compound & symmetry & theory & result \\
\hline
UK$_{2}$Se$_{3}$ & C2/m & r2SCAN+rVV10 & average Bader volume per K atom 21.5 Å³; average Bader volume per U atom 21.4 Å³; average Bader volume per Se atom 39.6 Å³ \\
PtY$_{8}$Se$_{4}$S$_{3}$ & R$\bar{3}$m & DFT (r2SCAN) & average Bader volume per Y atom 15.7 Å³; average Bader volume per Pt atom 35.1 Å³; average Bader volume per Se atom 31.9 Å³; average Bader volume per S atom 27.9 Å³ \\
Hf2Ti5In5 & C2/m & DFT (r2SCAN) & average Bader volume per Hf atom 19.1 Å³; average Bader volume per Ti atom 14.7 Å³; average Bader volume per In atom 25.0 Å³ \\
InSbS & Cm & r2SCAN+rVV10 & average Bader volume per In atom 20.7 Å³; average Bader volume per Sb atom 32.7 Å³; average Bader volume per S atom 29.8 Å³ \\
Zn$_{6}$Ag$_{2}$Pt & C2/c & DFT (r2SCAN) & average Bader volume per Pt atom 20.2 Å³; average Bader volume per Ag atom 17.9 Å³; average Bader volume per Zn atom 13.0 Å³ \\
Pd$_{3}$SrO$_{4}$ & Pm$\bar{3}$n & DFT (r2SCAN) & average Bader volume per Sr atom 13.9 Å³; average Bader volume per Pd atom 14.9 Å³; average Bader volume per O atom 10.3 Å³ \\
Si3O2Cl8 & Pnma & r2SCAN+rVV10 & average Bader volume per Si atom 3.7 Å³; average Bader volume per O atom 17.6 Å³; average Bader volume per Cl atom 34.7 Å³ \\
TiHf$_{3}$As$_{2}$P$_{2}$ & P3m1 & DFT (r2SCAN) & average Bader volume per Hf atom 13.5 Å³; average Bader volume per Ti atom 10.2 Å³; average Bader volume per As atom 24.9 Å³; average Bader volume per P atom 22.2 Å³ \\
Ta2Pd9Ag & P4/mmm & DFT (r2SCAN) & average Bader volume per Ta atom 12.8 Å³; average Bader volume per Pd atom 15.8 Å³; average Bader volume per Ag atom 15.6 Å³ \\
Sn3BrF5 & P21/c & DFT (r2SCAN) & average Bader volume per Sn atom 22.1 Å³; average Bader volume per Br atom 36.8 Å³; average Bader volume per F atom 14.5 Å³ \\
ZnV$_{2}$C & R3m & DFT (r2SCAN) & average Bader volume per V atom 10.0 Å³; average Bader volume per Zn atom 16.9 Å³; average Bader volume per C atom 10.4 Å³ \\
Pt$_{3}$Pd$_{4}$Nb$_{4}$ & C2/m & DFT (r2SCAN) & average Bader volume per Nb atom 13.5 Å³; average Bader volume per Pd atom 15.8 Å³; average Bader volume per Pt atom 19.0 Å³ \\
PtAgLiF$_{6}$ & P$\bar{3}$1c & DFT (r2SCAN) & average Bader volume per Li atom 3.0 Å³; average Bader volume per Ag atom 19.8 Å³; average Bader volume per Pt atom 12.4 Å³; average Bader volume per F atom 14.4 Å³ \\
Y6SbP3S2 & C2/m & DFT (r2SCAN) & average Bader volume per Y atom 15.5 Å³; average Bader volume per Sb atom 37.7 Å³; average Bader volume per P atom 30.9 Å³; average Bader volume per S atom 29.5 Å³ \\
Mg$_{3}$SrSi$_{2}$ & C2/m & DFT (r2SCAN) & average Bader volume per Sr atom 20.8 Å³; average Bader volume per Mg atom 7.9 Å³; average Bader volume per Si atom 46.2 Å³ \\
PdIrLa$_{4}$ & C2/c & DFT (r2SCAN) & average Bader volume per La atom 30.1 Å³; average Bader volume per Ir atom 36.4 Å³; average Bader volume per Pd atom 35.4 Å³ \\
Nb$_{5}$B$_{2}$As & I4/mcm & DFT (r2SCAN) & average Bader volume per Nb atom 14.5 Å³; average Bader volume per B atom 11.3 Å³; average Bader volume per As atom 19.1 Å³ \\
Nb$_{3}$AsTe$_{3}$ & P6$_{3}$/m & DFT (r2SCAN) & average Bader volume per Nb atom 15.5 Å³; average Bader volume per As atom 22.1 Å³; average Bader volume per Te atom 32.4 Å³ \\
Nb$_{2}$Te$_{3}$ & C2/m & r2SCAN+rVV10 & average Bader volume per Nb atom 16.0 Å³; average Bader volume per Te atom 30.6 Å³ \\
C$_{23}$H$_{12}$OS$_{2}$ & C2 & r2SCAN+rVV10 & average Bader volume per C atom 10.5 Å³; average Bader volume per H atom 6.4 Å³; average Bader volume per O atom 17.0 Å³; average Bader volume per S atom 23.6 Å³ \\
Cu2InS3 & Fdd2 & DFT (r2SCAN) & average Bader volume per Cu atom 13.5 Å³; average Bader volume per In atom 18.3 Å³; average Bader volume per S atom 24.5 Å³ \\
hexagonal HoH$_{3}$ & - & DFT (r2SCAN) & average Bader volume per Ho atom 14.3 Å³; average Bader volume per H atom 7.6 Å³ \\
CuErPbSe$_{3}$ & Pnma & DFT (r2SCAN) & average Bader volume per Pb atom 24.7 Å³; average Bader volume per Er atom 15.3 Å³; average Bader volume per Cu atom 14.1 Å³; average Bader volume per Se atom 29.9 Å³ \\
Ac$_{2}$SeF$_{4}$ & R$\bar{3}$m & DFT (r2SCAN) & average Bader volume per Ac atom 21.3 Å³; average Bader volume per Se atom 35.0 Å³; average Bader volume per F atom 13.0 Å³ \\